tetragonal SnCaO<sub>2</sub>S (P4mm, tetragonal) was studied in DFT (r2SCAN), where its nearest-neighbour bond length d(Sn–O) equals 2.06 Å, its nearest-neighbour bond length d(Sn–S) equals 2.36 Å and its nearest-neighbour bond length d(Ca–O) equals 2.38 Å.
Within DFT (r2SCAN), rhombohedral SnRb<sub>6</sub>F<sub>12</sub> (R-3, rhombohedral) is found to have a nearest-neighbour bond length d(Sn–F) of 1.98 Å, a first-neighbor distance r(F–F) of 2.37 Å and a nearest-neighbour bond length d(Rb–F) of 2.72 Å.
Within DFT (r2SCAN), La2PtCu3Ga4 (P-4m2) is found to have a nearest-neighbour bond length d(Cu–Ga) of 2.46 Å, a nearest-neighbour bond length d(Pt–Ga) of 2.52 Å and a nearest-neighbour bond length d(La–Ga) of 3.27 Å.
Within DFT (r2SCAN), Ag7ZnF12 (R-3) is found to have a nearest-neighbour bond length d(Zn–F) of 2.03 Å and a nearest-neighbour bond length d(Ag–F) of 2.18 Å.
Within DFT (r2SCAN), tetragonal ThLa<sub>2</sub>CaN<sub>4</sub> (I4/mmm, tetragonal) is found to have a nearest-neighbour bond length d(Th–N) of 2.41 Å, a nearest-neighbour bond length d(Ca–N) of 2.58 Å and a nearest-neighbour bond length d(La–N) of 2.59 Å.
SiO2 (Ima2) was studied in DFT (r2SCAN), where its nearest-neighbour bond length d(Si–O) equals 1.60 Å.
Within DFT (r2SCAN), tetragonal Al<sub>2</sub>InIr<sub>3</sub> (P4/mmm, tetragonal) is found to have a nearest-neighbour bond length d(Ir–Al) of 2.56 Å and a nearest-neighbour bond length d(Ir–In) of 2.86 Å.
Within DFT (r2SCAN), ZnSnF6 (P-31c) is found to have a nearest-neighbour bond length d(Sn–F) of 1.98 Å and a nearest-neighbour bond length d(Zn–F) of 2.02 Å.
trigonal PtPdAcO<sub>6</sub> (P-31c, trigonal) was studied in DFT (r2SCAN), where its nearest-neighbour bond length d(Pt–O) equals 1.98 Å, its nearest-neighbour bond length d(Pd–O) equals 1.99 Å and its nearest-neighbour bond length d(Ac–O) equals 2.50 Å.
tetragonal AuAg<sub>6</sub>Sb (P4/mmm, tetragonal) was studied in DFT (r2SCAN), where its first-neighbor distance r(Ag–Ag) equals 2.85 Å, its nearest-neighbour bond length d(Ag–Au) equals 2.93 Å and its nearest-neighbour bond length d(Ag–Sb) equals 2.93 Å.
orthorhombic SnZnMg<sub>6</sub> (Amm2, orthorhombic) was studied in DFT (r2SCAN), where its first-neighbor distance r(Mg–Mg) equals 3.03 Å, its nearest-neighbour bond length d(Mg–Zn) equals 3.05 Å and its nearest-neighbour bond length d(Mg–Sn) equals 3.09 Å.
Within r²SCAN+U+rVV10, orthorhombic TiIBr<sub>2</sub> (Amm2, orthorhombic) is found to have a nearest-neighbour bond length d(Ti–Br) of 2.58 Å and a nearest-neighbour bond length d(Ti–I) of 2.80 Å.
Within r²SCAN+rVV10, triclinic C<sub>13</sub>H<sub>10</sub>BrNO<sub>2</sub> (P-1, triclinic) is found to have a nearest-neighbour bond length d(C–H) of 1.08 Å, a nearest-neighbour bond length d(C–N) of 1.16 Å, a nearest-neighbour bond length d(C–O) of 1.22 Å, a first-neighbor distance r(C–C) of 1.38 Å and a nearest-neighbour bond length d(C–Br) of 1.90 Å.
VRh4Ga3 (P4/mmm) was studied in DFT (r2SCAN), where its nearest-neighbour bond length d(Rh–Ga) equals 2.59 Å and its nearest-neighbour bond length d(V–Rh) equals 2.63 Å.
PuRu3C (Pm-3m) was studied in DFT (r2SCAN), where its nearest-neighbour bond length d(Ru–C) equals 2.07 Å and its nearest-neighbour bond length d(Pu–Ru) equals 2.93 Å.
monoclinic C<sub>15</sub>H<sub>11</sub>BrF<sub>3</sub>NO<sub>2</sub>S (P2<sub>1</sub>, monoclinic) was studied in r²SCAN+rVV10, where its nearest-neighbour bond length d(C–Br) equals 1.87 Å.
Within DFT (r2SCAN), tetragonal Pd<sub>5</sub>Y<sub>2</sub>Si<sub>2</sub> (P4/mmm, tetragonal) is found to have a first-neighbor distance r(Si–Si) of 2.34 Å, a nearest-neighbour bond length d(Pd–Si) of 2.41 Å, a nearest-neighbour bond length d(Y–Pd) of 2.93 Å and a nearest-neighbour bond length d(Y–Si) of 3.15 Å.
rhombohedral TiZnLa<sub>2</sub>O<sub>6</sub> (R-3, rhombohedral) was studied in DFT (r2SCAN), where its nearest-neighbour bond length d(Ti–O) equals 1.95 Å, its nearest-neighbour bond length d(Zn–O) equals 2.08 Å and its nearest-neighbour bond length d(La–O) equals 2.39 Å.
Within r²SCAN+rVV10, C18H6Mn3O12 (P21/c) is found to have a nearest-neighbour bond length d(H–C) of 1.08 Å, a nearest-neighbour bond length d(C–O) of 1.25 Å, a first-neighbor distance r(C–C) of 1.38 Å and a nearest-neighbour bond length d(Mn–O) of 2.06 Å.
Within r²SCAN+rVV10, triclinic GeVTe<sub>3</sub> (P-1, triclinic) is found to have a first-neighbor distance r(Ge–Ge) of 2.39 Å, a nearest-neighbour bond length d(Ge–Te) of 2.57 Å and a nearest-neighbour bond length d(V–Te) of 2.77 Å.
Within r²SCAN+rVV10, monoclinic AuNaCl<sub>6</sub> (C2/m, monoclinic) is found to have a first-neighbor distance r(Cl–Cl) of 2.00 Å, a nearest-neighbour bond length d(Au–Cl) of 2.30 Å and a nearest-neighbour bond length d(Na–Cl) of 2.69 Å.
Within r²SCAN+U, Na2BaCuV2O8 (C2/c) is found to have a nearest-neighbour bond length d(V–O) of 1.69 Å, a nearest-neighbour bond length d(Cu–O) of 1.95 Å, a nearest-neighbour bond length d(Na–O) of 2.32 Å and a nearest-neighbour bond length d(Ba–O) of 2.72 Å.
Within r²SCAN+rVV10, C14H8Cl2N2O4 (P-1) is found to have a nearest-neighbour bond length d(H–O) of 1.03 Å, a nearest-neighbour bond length d(C–H) of 1.08 Å, a nearest-neighbour bond length d(C–O) of 1.22 Å, a nearest-neighbour bond length d(C–N) of 1.31 Å, a first-neighbor distance r(C–C) of 1.36 Å and a nearest-neighbour bond length d(C–Cl) of 1.71 Å.
Na2TlLaF8 (Pmmm) was studied in DFT (r2SCAN), where its nearest-neighbour bond length d(Tl–F) equals 2.26 Å, its nearest-neighbour bond length d(Na–F) equals 2.36 Å and its nearest-neighbour bond length d(La–F) equals 2.39 Å.
Within DFT (r2SCAN), trigonal RaBAsO<sub>5</sub> (P3<sub>1</sub>21, trigonal) is found to have a nearest-neighbour bond length d(B–O) of 1.45 Å, a nearest-neighbour bond length d(As–O) of 1.65 Å and a nearest-neighbour bond length d(Ra–O) of 2.74 Å.
CaCuScTe3 (P21/m) was studied in r²SCAN+rVV10, where its nearest-neighbour bond length d(Cu–Te) equals 2.64 Å, its nearest-neighbour bond length d(Sc–Te) equals 2.88 Å and its nearest-neighbour bond length d(Ca–Te) equals 3.16 Å.
orthorhombic TaMnBa<sub>4</sub>O<sub>8</sub> (Cmmm, orthorhombic) was studied in r²SCAN+U, where its nearest-neighbour bond length d(Mn–O) equals 1.94 Å, its nearest-neighbour bond length d(Ta–O) equals 1.98 Å and its nearest-neighbour bond length d(Ba–O) equals 2.67 Å.
Within DFT (r2SCAN), trigonal Sn<sub>2</sub>ScBa<sub>3</sub>O<sub>9</sub> (P-3m1, trigonal) is found to have a nearest-neighbour bond length d(Sn–O) of 2.05 Å, a nearest-neighbour bond length d(Sc–O) of 2.10 Å and a nearest-neighbour bond length d(Ba–O) of 2.93 Å.
Sc4PSe3 (Cmmm) was studied in DFT (r2SCAN), where its nearest-neighbour bond length d(Sc–P) equals 2.56 Å and its nearest-neighbour bond length d(Sc–Se) equals 2.72 Å.
tetragonal Ag<sub>5</sub>Pt (P4/mmm, tetragonal) was studied in DFT (r2SCAN), where its nearest-neighbour bond length d(Pt–Ag) equals 2.84 Å and its first-neighbor distance r(Ag–Ag) equals 2.86 Å.
Within DFT (r2SCAN), orthorhombic Co<sub>3</sub>Y<sub>2</sub>Si<sub>5</sub> (Ibam, orthorhombic) is found to have a nearest-neighbour bond length d(Co–Si) of 2.26 Å and a nearest-neighbour bond length d(Y–Si) of 2.82 Å.
monoclinic NpFeAg<sub>2</sub>O<sub>6</sub> (C2/m, monoclinic) was studied in r²SCAN+U, where its nearest-neighbour bond length d(Fe–O) equals 2.01 Å, its nearest-neighbour bond length d(Np–O) equals 2.03 Å and its nearest-neighbour bond length d(Ag–O) equals 2.30 Å.